Simulation summary

ZrGe3Si2N8 (space group R-3m) / GGA-PBEsol (remark: doubtful) / static k value 45.2
Ir7Fe (space group Fm-3m) / HISS (remark: not the ground state) / lowest ω_opt(Γ) (< 0 if imaginary) 106.9 cm⁻¹